DFT results

Task: estimate the PBEsol result for Al3GaSb3Bi (Pmm2).
Answer: longitudinal acoustic velocity (polycrystalline average) 4.169 km s⁻¹, polycrystalline transverse sound velocity 2.346 km s⁻¹ and Debye temperature ΘD from the average sound velocity 250.8 K

Task: estimate the MACE-MPA-0 (machine-learned potential) result for PtRuO4 (100) (Cmmm, no. 65) (6.4 Å thick film).
Answer: surface energy 0.9 J m-2